Ba2PtAl2 [R-3m] was studied in r2SCAN, where its crystal binding energy relative to isolated atoms equals 4.05 eV/atom, its N(E_F) equals 0.59 per eV per atom, its band-structure Sommerfeld coefficient γ_band equals 7.00 mJ/(mol K²) and its ΔE_f with SOC equals -0.656 eV/atom.
Within r2SCAN+rVV10 and r2SCAN, Ca4As2Te [Fd-3m] is found to have a polaron mass for holes of 4.7 m_e.
Within r2SCAN, TiNiRuGa [F-43m] is found to have a universal elastic anisotropy index of 1.1.
Iridium-193 Mössbauer spectra of CaCu3Ir4O12 [Im-3] was studied in r2SCAN, where its quadrupole splitting ΔE_Q of Ir equals 1.38 mm/s, its principal EFG component V_zz at the Ir site equals 8.97 ×10²¹ V/m² and its η of the EFG at Ir equals 0.00.
RhAu6Zn12 [R-3m] was studied in r2SCAN, where its principal EFG component V_zz at the Au site equals -22.5 ×10²¹ V/m², its η of the EFG at Au equals 0.58, its abs(C_Q) for Au equals 297 MHz and its max. NQR freq. (Au) equals 157 MHz.
Experiment gives Rb (Im-3m) a C44 of 1.71 GPa (cubic, single crystal, 170 K). bcc rubidium was studied in HSE06+D3, where its c33 equals 3.7 GPa, its c44 equals 2.3 GPa and its c66 equals 2.3 GPa.
Within r2SCAN, Ni2CoSb [P4/mmm] is found to have a Curie point of 307 K, a mean-field transition temperature T_MF of 335 K and a Curie-Weiss temperature θ_CW of 335 K.
Within r2SCAN, Sc6ZnAs2 [P-62m] is found to have a Curie point of 726 K, a magnon stiffness constant D of 627 meV Å² and an exchange stiffness parameter of 8.5 pJ/m.
Within r2SCAN, V14MoAl [P4/mmm] is found to have a K/G of 3.57.
Within r2SCAN, a neutral La vacancy (VLa) in CaLaPtGe2 [C2/m] (La-rich) (remark: ends as Ca on La's site, 4.4 Å from a vacancy of Ca) is found to have a formation enthalpy of 4.00 eV.
Pd4AuIn [C2/m] was studied in r2SCAN, where its principal EFG component V_zz at the Au site equals 9.92 ×10²¹ V/m², its η of the EFG at Au equals 0.29, its abs(C_Q) for Au equals 131 MHz and its max. NQR freq. (Au) equals 66.5 MHz.
InAlSe3 [Cmc21] was studied in r2SCAN+rVV10, where its rms atomic displacement of indium per Cartesian direction at 0 K equals 0.043 Å, its rms atomic displacement of aluminum per Cartesian direction at 0 K equals 0.054 Å and its rms atomic displacement of selenium per Cartesian direction at 0 K equals 0.045 Å.